| crystal | system | functional | remark | result |
|---|---|---|---|---|
| clean Ru(0001) surface | reaction [C3H7O]* + Hf(NMe2)4 → NMe2* + [C3H7O]Hf(NMe2)3 (Hf(NMe2)4 = tetrakis(dimethylamido)hafnium) at a full inhibitor layer of isopropanol (bound by iPrOH → C3H7O* + ½ H2; 3.8 per nm²), less one molecule per cell,, slab cell with a surface area of 1.57 nm² | r2SCAN+rVV10 | not checked against measurements | energy change of reaction from isolated reactants to adsorbed products -1.09 eV; overall reaction energy, separated reactants to separated products 0.05 eV |
| reaction MoCp2Cl2* + O* → MoCpCl2* + cyclo[CH(O)CHCHCHCH]* on Mo(110) | - | r2SCAN+rVV10//rev-vdW-DF2 | this method puts whole depositions too far uphill | ΔEr (each adsorbed species calculated separately) -1.43 eV |
| loss of one H atom from adsorbed NH3 to the surface, forming NH2* and H*, on Al-terminated CuAl2(001) (θ phase) | - | optB88-vdW//rev-vdW-DF2 | not checked against measurements | ΔEr (each adsorbed species calculated separately) -0.52 eV |
| clean α-Al2O3(0001) | etch step *Al + *OH + HF(g) → *Al-F + H2O(g) (HF turning OH into H2O; once the site has reacted with 1 HF), A = 1.37 nm² per surface cell | r2SCAN+rVV10 | not checked against measurements; a surface atom is also pulled from its site | overall reaction energy, separated reactants to separated products 1.76 eV; reaction energy from the separated reactants to the adsorbed products, before desorption 0.37 eV |
| amorphous Si2N2O with 1.7 NH2, 3.4 OH and 3.4 NH per nm² | reaction N-H* + B2H6 → N-B2H5* + H2, 1.18 nm² cell | r2SCAN+rVV10 | not checked against measurements; its edge-sharing tetrahedra may be unusually reactive; one patch of a glass that a learned potential made; other bonds change too; the slab has a lower form | energy change of reaction from isolated reactants to adsorbed products -0.72 eV; overall reaction energy, separated reactants to separated products -0.66 eV; reaction energy for desorption of the gaseous product 0.06 eV |
| decomposition of the CuF adsorbate to Cu and F adatoms on copper (111) | - | RPBE//rev-vdW-DF2 | this method puts whole depositions too far uphill | ΔEr (each adsorbed species calculated separately) 0.12 eV |
| dissociation of adsorbed SiH2CH2CHCH2 into adsorbed SiHCH2CHCH2 and an adsorbed H atom on Ni-terminated δ-Ni2Si(100) (axes b < a < c) | - | rev-vdW-DF2 | not checked against measurements | ΔEr (each adsorbed species calculated separately) 0.41 eV |
| monolayer MoS2, with one top S in 16 missing | etch step F2(g) → F (on 1 S) + F (on 3 Mo) (F2 breaking its F-F bond), 1.40 nm² cell | r2SCAN+rVV10 | not checked against measurements | ΔE (separated reactants → product) -4.81 eV |
| clean a-HfO2 | ligand transfer O* + NbF5 → O-NbF4* + F*, which hands F to a top Hf atom (originally bonded to 5 O), A = 1.19 nm² per surface cell | HSE06-D3(BJ)//r2SCAN+rVV10 | not checked against measurements; one patch of a glass that a learned potential made | ΔE_rxn (separated reactants → product) -3.43 eV |
| AlClI3(a) → AlClI2(a) + I(a) on the Al-terminated (110) face of Al3Ta | - | r2SCAN+rVV10//rev-vdW-DF2 | this method puts whole depositions too far uphill; a bond is so stretched that an adsorbate may be little more than its pieces | ΔEr (each adsorbed species calculated separately) -0.84 eV |
| bare W(110) | reaction C2H5S* → C2H4 + SH* at a full inhibitor layer of diethyl sulfide (bound by Et2S → C2H5S* + C2H5*; 2.7 per nm²), 1.48 nm² cell | optB88-vdW//r2SCAN+rVV10 | r2SCAN+rVV10 missed its lab check on layers' densities and losses | energy of reaction to the separated products 1.65 eV |
| hydroxylated monoclinic ZrO2(-111), with 4.5 bridging OH per nm², carrying the product of O-H* + Ru(EtCp)2 → O-Ru(EtCp)* + EtCpH | reaction Ru(EtCp)* + H2 → RuH* + EtCpH, slab cell with a surface area of 1.33 nm² | r2SCAN+rVV10 | not checked against measurements; the precursor's own reaction is doubtful | energy change of reaction from isolated reactants to adsorbed products -0.22 eV; overall reaction energy, separated reactants to separated products 2.72 eV; reaction energy for desorption of the gaseous product 2.94 eV |
| otherwise H-covered Si(001)-2×1 | reaction SiH2Cl* + H* → SiH2* + HCl(g) (elimination from an adsorbed fragment; the group's Cl leaves with the other site's H, and its Si atom bonds to that site) at the two atoms of one dimer (Si-SiH2Cl and Si-H), 2.36 nm² cell | ωB97M-V//r2SCAN+rVV10 | not checked against measurements | reaction energy ΔEr to the isolated products 2.30 eV; ΔEr to the adsorbed product state, prior to desorption 2.06 eV; energy cost of desorbing the gaseous product from the surface 0.24 eV |
| CHNH* → CNH* + H* on the Si-terminated tetragonal MoSi2(112) surface | - | optB88-vdW//rev-vdW-DF2 | not checked against measurements | ΔEr (each adsorbed species calculated separately) -0.11 eV |
| amorphous SiO2 with 4.1 OH per nm² | reaction O-H* + RuO4 → O-RuO3(OH)* at a full inhibitor layer of pivalic acid (bound by tBuCOOH + OH* → C5H9O2* + H2O; 2.8 per nm²), less one molecule per cell,, 1.45 nm² cell | HSE06-D3(BJ)//r2SCAN+rVV10 | not checked against measurements; its electronic state is in doubt; one patch of a glass that a learned potential made; the slab has a lower form | energy change of reaction from isolated reactants to adsorbed products 0.70 eV |
| the reaction OSiO* → SiO* + O* on Si-terminated CoSi2(111) | - | RPBE//rev-vdW-DF2 | not checked against measurements | ΔEr (each adsorbed species calculated separately) 1.19 eV |